Computed values

tetragonal CaCoAlSi2 (calcium cobalt aluminum silicide) (I-4m2, tetragonal) was studied in r²SCAN, where its softest optical mode frequency at q = 0 (negative if unstable) equals 147.8 cm-1.